Computed values

With r2SCAN, we obtain for AlCsS₂ (space group C2/c, No. 15) (+2.4% uniaxial strain along [010], other dimensions held) a static dielectric constant of 7.4. With PBEsol, we obtain for Cs₂SiCl₆ (space group Fm3̄m, No. 225) a static dielectric constant of 5.5. Calculations on LiNbO3-type TiZnO₃ (space group R3c, No. 161) (+1.6% uniaxial strain along [1-100]) with r2SCAN yield a static dielectric constant of 34.7. As measured, unstrained TiZnO3 (R-3) has a static permittivity of 19 (ceramic, at 10 GHz). Calculations on NbTaCaO₆ (space group Cm, No. 8) with r2SCAN yield a static dielectric constant of 13.9. Calculations on GaAl3As4 (space group Pmm2) with r2SCAN+D4 yield a static dielectric constant of 10.8. With PBEsol, we obtain for Zr₂HfSiC₄ (space group P3m1, No. 156) (+1.5% biaxial strain in the (11-20) plane) (remark: doubtful) a static dielectric constant of 22.3. With r2SCAN+D4, we obtain for NiAs-type MgS (space group P6₃/mmc, No. 194) a static dielectric constant of 12.7. As measured, MgS (rock salt, Fm-3m) has a static permittivity of 11. With r2SCAN+D3(BJ)-ATM, we obtain for PdSrO₃ (space group C2/m, No. 12) a static dielectric constant of 15.8.